Calculated properties

When C on O's site next to interstitial H in alpha-quartz SiO2 (P3221) (charge 0, spin 1/2, about C1 symmetry, nucleus: C with 1 H at 1.08 Å and 2 Si at 1.80 Å, part of the defect and with the most spin) is calculated with DD-PBE0 on HSE06 geometries, the isotropic HFCC for ¹³C is 73.2 MHz, the dipolar ¹³C hyperfine coupling constant T (A∥ = a_iso + 2T) is 72.4 MHz and the Voronoi atomic spin population ρ is 0.796 electrons.
We ran DD-PBE0 on HSE06 geometries on the C_Si–C_N pair in beta-Si3N4 (charge 0, spin 1/2, on the N site with 3 Si at a mean 1.73 Å, about Cs symmetry, nucleus: C with 3 N at 1.53 to 1.54 Å and 1 C at 1.55 Å, part of the defect, 1.55 Å from the atom with the most spin) and found that its isotropic HFCC for ¹³C is -32.3 MHz, its dipolar ¹³C hyperfine coupling constant T (A∥ = a_iso + 2T) is 0.52 MHz and its Voronoi atomic spin population ρ is -0.007 electrons.
We ran r²SCAN on HSE06 geometries on the V_C–O_C pair in cubic diamond (C) (charge 0, spin 1, about C3v symmetry, nucleus: C with 4 C at 1.49 to 1.55 Å, 1.49 Å from the atom with the most spin, mean of 3 alike) (remark: in a test radical the isotropic part was over 25% off the all-electron value) and found that its isotropic HFCC for ¹³C is -10.5 MHz and its dipolar ¹³C hyperfine coupling constant T (A∥ = a_iso + 2T) is 0.65 MHz.
We ran DD-PBE0 on HSE06 geometries on the Co_i defect in 4H-SiC (4H polytype, charge 0, spin 1/2, about Cs symmetry, nucleus: C with 4 Si at 1.81 to 1.95 Å and 1 Co at 1.98 Å, 1.98 Å from the atom with the most spin) (remark: this charge is never the stable one) and found that its isotropic HFCC for ¹³C is -4.37 MHz, its dipolar ¹³C hyperfine coupling constant T (A∥ = a_iso + 2T) is 2.64 MHz and its Voronoi atomic spin population ρ is 0.011 electrons.
When the Sb_Si–C_Si pair in Si (charge 0, spin 1/2, about C3v symmetry, nucleus: C with 3 Si at 1.94 Å and 1 Sb at 2.58 Å, part of the defect and with the most spin) is calculated with hybrid DFT (HSE06), the isotropic HFCC for ¹³C is 180 MHz, the dipolar ¹³C hyperfine coupling constant T (A∥ = a_iso + 2T) is 26.0 MHz, the Voronoi atomic spin population ρ is 0.311 electrons, the spin-up minus spin-down s occupation in the atom's PAW sphere is 0.029 electrons and the local p-channel spin population (PAW-sphere projection) is 0.154 electrons.
When the C_O–C_O pair in baddeleyite-type HfO2 (charge -1, spin 1/2, on the O site with 4 Hf at a mean 2.20 Å and the O site with 3 Hf at a mean 2.08 Å, about C1 symmetry, nucleus: C with 1 C at 1.47 Å and 3 Hf at 2.14 to 2.23 Å, part of the defect and with the most spin) is calculated with hybrid DFT (HSE06), the isotropic HFCC for ¹³C is 25.1 MHz, the dipolar ¹³C hyperfine coupling constant T (A∥ = a_iso + 2T) is 33.2 MHz, the Voronoi atomic spin population ρ is 0.408 electrons, the spin-up minus spin-down s occupation in the atom's PAW sphere is 0.010 electrons and the local p-channel spin population (PAW-sphere projection) is 0.179 electrons.
When the V_Al–C_Al pair in α-Al2O3 (charge 0, spin 1, about C1 symmetry, nucleus: C with 3 O at 1.28 to 1.29 Å, part of the defect, 6.52 Å from the atom with the most spin) is calculated with PBEsol on HSE06 geometries (remark: the ground state is unsure), the isotropic HFCC for ¹³C is -0.07 MHz, the dipolar ¹³C hyperfine coupling constant T (A∥ = a_iso + 2T) is 0.24 MHz and the Voronoi atomic spin population ρ is 0.000 electrons.